Computed values

r²SCAN gives a 2D slab of ZrTiTe4 a workfunction of 5.0 eV.